Simulation summary

Br$_{6}$HgIn$_{2}$Zr (space group R3)
functional: r2SCAN+rVV10
field gradient Vzz (Zr): -0.30 ×10²¹ V/m²
field gradient's asymmetry (Zr): 0.00
quadrupole coupling size (Zr): 1.27 MHz
highest NQR line (Zr): 0.382 MHz

Bi11O16(PO4) (space group P1)
functional: r2SCAN
field gradient Vzz (P): 3.03 ×10²¹ V/m²
field gradient's asymmetry (P): 0.67